First-principles data

WC predicts that the (0001) facet of trigonal Te (d_slab = 8.0 Å) has a surface energy γ of 0.7 J/m2.
revPBE gives the (11-20) surface of w-BN (P63mc) (7.6 Å film) (remark: doubtful: it includes the strain energy of another functional's geometry) a surface energy γ of 2.0 J/m2.
revPBE gives the (100) facet of orthorhombic Ag2Se (d_slab = 6.7 Å) (remark: doubtful: it includes the strain energy of another functional's geometry) a surface energy γ of 0.1 J/m2.
GGA-PBEsol gives the (11-20) facet of Ca2Y2CAs2 (P-6m2) (d_slab = 6.2 Å) a surface energy γ of 0.9 J/m2.